Simulation summary

r2SCAN+rVV10 run on AlGeTe3 (R-3) finished: lowest optical vibration at Γ = 67 cm⁻¹, highest vibration at Γ, with the longitudinal shift = 303 cm⁻¹, static permittivity across the layers = 7.11
r2SCAN+rVV10 run on ScGaO3 (P63cm) finished: lowest optical vibration at Γ = 115 cm⁻¹, highest vibration at Γ, with the longitudinal shift = 741 cm⁻¹
r2SCAN+rVV10 run on K2TeS2 (Cmc21, orthorhombic) finished: lowest optical vibration at Γ = 70 cm⁻¹, highest vibration at Γ, with the longitudinal shift = 342 cm⁻¹, mean frequency of the polar vibrations = 127 cm⁻¹
r2SCAN+rVV10 run on Na4PbSi2Se6 (C2) finished: lowest optical vibration at Γ = 49 cm⁻¹, top vibration frequency = 524 cm⁻¹
r2SCAN run on Al3CrO6 (R3, rhombohedral) finished: lowest optical vibration at Γ = 290 cm⁻¹
r2SCAN run on LaO(O2) (Cmcm) finished: lowest optical vibration at Γ = 64 cm⁻¹
r2SCAN+U run on MgMo2O4 (Fd-3m) finished: lowest optical vibration at Γ = 128 cm⁻¹
r2SCAN+U run on Ca2Mo3O8 (P-1) finished: lowest optical vibration at Γ = 131 cm⁻¹
r2SCAN+rVV10 run on ordered MgSe0.5S0.5 (P-4m2, tetragonal) finished: lowest optical vibration at Γ = 105 cm⁻¹, highest vibration at Γ, with the longitudinal shift = 399 cm⁻¹, mean frequency of the polar vibrations = 310 cm⁻¹
r2SCAN run on LaMoGe3 (P63/mmc, hexagonal) finished: lowest optical vibration at Γ = 72 cm⁻¹, highest vibration at Γ, without the longitudinal shift = 278 cm⁻¹
r2SCAN+rVV10 run on ordered Mg0.5Cd0.5Te (P-4m2, tetragonal) finished: lowest optical vibration at Γ = 43 cm⁻¹, highest vibration at Γ, with the longitudinal shift = 284 cm⁻¹, mean frequency of the polar vibrations = 121 cm⁻¹
r2SCAN+rVV10 run on K6PbSe4 (P63mc) finished: lowest optical vibration at Γ = 35 cm⁻¹, top vibration frequency = 188 cm⁻¹
r2SCAN+rVV10 run on SrAu2SiSe4 (C2221, orthorhombic) finished: lowest optical vibration at Γ = 6 cm⁻¹, highest vibration at Γ, with the longitudinal shift = 412 cm⁻¹
r2SCAN+rVV10 run on AgInSnSe4 (I-4, tetragonal) finished: lowest optical vibration at Γ = 44 cm⁻¹, top vibration frequency = 248.9 cm⁻¹
r2SCAN+rVV10 run on chalcopyrite MgSiAs2 finished: lowest optical vibration at Γ = 83 cm⁻¹, highest vibration at Γ, with the longitudinal shift = 418 cm⁻¹, mean frequency of the polar vibrations = 314 cm⁻¹
r2SCAN+rVV10 run on Sc4Se3S (Cmmm) finished: lowest optical vibration at Γ = 90 cm⁻¹, highest vibration at Γ, without the longitudinal shift = 363 cm⁻¹
r2SCAN+U run on MgCrP2O7 (C2) finished: lowest optical vibration at Γ = 64 cm⁻¹
r2SCAN+U run on Mn3Ta2O8 (I41/a, tetragonal) finished: lowest optical vibration at Γ = 37 cm⁻¹
r2SCAN+U+rVV10 run on wolframite-type MnMoO4 (P2/c) finished: lowest optical vibration at Γ = 105 cm⁻¹
r2SCAN+U run on Cu3MgV4O14 (P1) finished: lowest optical vibration at Γ = 56 cm⁻¹
r2SCAN+U run on V3MoO6 (R3, rhombohedral) finished: lowest optical vibration at Γ = 209 cm⁻¹
r2SCAN run on SrIrO4 (C2/c, monoclinic) finished: lowest optical vibration at Γ = 58 cm⁻¹
r2SCAN+U run on ZnMnFe4O8 (F-43m, cubic) finished: lowest optical vibration at Γ = 127 cm⁻¹
r2SCAN run on Ca3FeRhO6 (R-3c, rhombohedral) finished: lowest optical vibration at Γ = 140 cm⁻¹
r2SCAN+D4 run on HgGa2Se2 (R-3m, rhombohedral) finished: lowest optical vibration at Γ = 16 cm⁻¹, highest vibration at Γ, with the longitudinal shift = 312 cm⁻¹, largest principal static permittivity = 9.87
r2SCAN+rVV10 run on La3InTe6 (P21/m, monoclinic) finished: lowest optical vibration at Γ = 14 cm⁻¹, highest vibration at Γ, with the longitudinal shift = 188 cm⁻¹, mean frequency of the polar vibrations = 33 cm⁻¹
r2SCAN+U run on Zn3MnFe8O16 (P-4m2, tetragonal) finished: lowest optical vibration at Γ = 116 cm⁻¹
r2SCAN run on rhombohedral BiFeO3 (R3c) finished: lowest optical vibration at Γ = 81 cm⁻¹
r2SCAN+rVV10 run on Cd5OS4 (I-4) finished: lowest optical vibration at Γ = 52 cm⁻¹, highest vibration at Γ, with the longitudinal shift = 432 cm⁻¹, mean frequency of the polar vibrations = 248 cm⁻¹
r2SCAN run on K3MoO4 (Pmn21, orthorhombic) finished: lowest optical vibration at Γ = 51 cm⁻¹
r2SCAN+rVV10 run on ScInTe3 (Cmc21, orthorhombic) finished: lowest optical vibration at Γ = 33 cm⁻¹, highest vibration at Γ, with the longitudinal shift = 241 cm⁻¹, static permittivity across the layers = 9.31
r2SCAN+rVV10 run on AgIn5Te8 (P-42m) finished: lowest optical vibration at Γ = 29 cm⁻¹, highest vibration at Γ, with the longitudinal shift = 191 cm⁻¹, largest principal static permittivity = 12.8